First-principles data

Formula & Symmetry & Functional & Remark & Formation enthalpy [eV/atom] \\
\hline
ZrTeSe & P-3m1 & vdW-DF & doubtful: it includes the strain energy of another functional's geometry & -1.15 \\